Computed values

NiO9P2Ta in Pnma by r2SCAN+U shifted to the HSE06 gap → refractive index at 589 nm (along a) 1.81, refractive index at 589 nm (along b) 2.25, refractive index at 589 nm (along c) 1.81
PbScInCl6 in P312 by r2SCAN+rVV10 → volume 30.6 Å³ per atom